formula & method & volume per atom [Å³/atom] \\
\hline
antifluorite Mg2Ge & r2SCAN0 & 21.3 \\